B3LYP-D4/C-PCM run on intermediate in the aqueous cleavage of the Si-Br bond of SiH(SiH3)2-Br (a cluster model of silicon after a halogen's etch) by water (helped by HF), 3 further explicit waters, etchant at 1 mol/L, associative path; at this point: adduct finished: length of the Si–Br bond to the leaving group = 2.772 Å, length of the new Si-O bond = 1.869 Å, angle between the newly formed bond and the leaving-group bond = 176 °
ωB97X-D3(BJ) run on the gas-phase abstraction SiBr4 + CH3 → SiBr3 + CH3Br finished: Si–Br interatomic distance for the bond that reacts in the first reactant = 2.18 Å, MBO(Si–Br) for the reacting bond in the first reactant = 1.26, Si partial charge in the first reactant (Hirshfeld scheme) = 0.25 e
B3LYP-D4/C-PCM run on the first transition state in the aqueous cleavage of the Si-Br bond of Si(SiH3)3-Br (a cluster model of silicon after a halogen's etch) by HF, 1 further explicit water, etchant at 1 mol/L, associative path; at this point: Si-F forms and H transfer finished: length of the Si–Br bond to the leaving group = 2.511 Å, imaginary frequency magnitude = 239 1/cm, length of the forming Si–F bond = 2.116 Å, angle between the incoming and leaving groups at the reaction center = 179 °
ωB97X-D3(BJ) run on gaseous SiBr3I, name: tribromoiodosilane finished: centre-to-ligand Si–Br distance = 2.185 Å, interatomic distance d(Si-I) = 2.389 Å, Br–Si–Br valence angle = 109 °, Br–Si–I valence angle = 110 °